First-principles data

HSE06 on r2SCAN geometries predicts that an O atom (bonded to 1 In, 2 Ga and 1 Zn; 2.64 Å from the defect) at interstitial H (charge -1; as H on metal; nearest metals Ga at 1.7 Å, Zn at 1.8 Å, Ga at 2.9 Å, Zn at 2.9 Å and Ga at 3.2 Å) in amorphous InGaZnO4 (remark: such values missed their lab check; a learned potential made the glass; usually not the lowest form at this charge) has a quadrupole coupling C_Q of ¹⁷O of -3.16 MHz.